r2SCAN run on Ti₂AlN [P6₃/mmc, no. 194], Sn hopping between interstitial positions finished: magnetic moment of the tin atom in the minimum-energy configuration = 0 μB, ΔV_rel (ground state) = 16.1 Å3, shortest Sn–Ti interatomic distance in the most stable configuration = 2.82 Å, shortest Sn–Al interatomic distance in the most stable configuration = 3.03 Å